Simulation summary

compound; system; theory; remark; result
CH3NCC(CH2)O adsorbed on Ni-terminated δ-Ni2Si(100) (axes b < a < c); -; rev-vdW-DF2; -; longest C-N bond length in the adsorbate 1.46 Å
Ti(CH₃NCH₂) on N/Ti-terminated TiN(100); -; rev-vdW-DF2; -; "longest C-N bond length in the adsorbate 1.44 Å; internal Ti-H bond length of the adsorbate 2.13 Å"
Cu(111) with adsorbed OCHNCHCO; -; rev-vdW-DF2; -; longest C-N bond length in the adsorbate 1.38 Å
Al(Me-amd)(C2H5)2 adsorbed on Al/Ni-terminated NiAl(110); Me-amd: N,N'-dimethylacetamidinate; rev-vdW-DF2; -; longest C-N bond length in the adsorbate 1.48 Å
Sc(CH3NCH2)(N(CH3)2)2 adsorbed on Sc/Si-terminated ScSi(010) (axes c < a < b); -; rev-vdW-DF2; the program warned about an electronic state; longest C-N bond length in the adsorbate 1.47 Å
Ti(CH₃NCH₂)(N(CH₃)₂) adsorbate on the Al-terminated (110) surface of Al₃Ti; -; rev-vdW-DF2; the program warned about an electronic state; longest C-N bond length in the adsorbate 1.48 Å
Co(CH3CH(CH3)NC(CH2)NCH(CH3)CH3)(iPr-amd) adsorbed on Si-terminated CoSi2(111); iPr-amd: N,N'-diisopropylacetamidinate; rev-vdW-DF2; -; "longest C-N bond length in the adsorbate 1.52 Å; longest Co-N bond length in the adsorbate 2.13 Å"
Ni(dmap) adsorbed on Ni(111); dmap: 1-dimethylamino-2-propoxide; rev-vdW-DF2; -; longest C-N bond length in the adsorbate 1.49 Å